With HSE06 hybrid DFT, we obtain for Sr2AuAl7 [P-4m2] a calculated band gap of 0.00 eV.
Calculations on PtSn [P213] (on the lattice of RhSn) with HSE06 hybrid DFT yield a calculated band gap of 0.00 eV. Experiment gives unstrained PtSn (B8_1, P63/mmc) a band gap of 0 eV (a metal, no gap).
With HSE06 hybrid DFT, we obtain for ZrMo2SiC4 [P3m1] (+0.5% biaxial strain in the (10-10) plane) a calculated band gap of 0.00 eV.
With HSE06 hybrid DFT, we obtain for Hf2Zr2O [P4/mmm] a calculated band gap of 0.00 eV.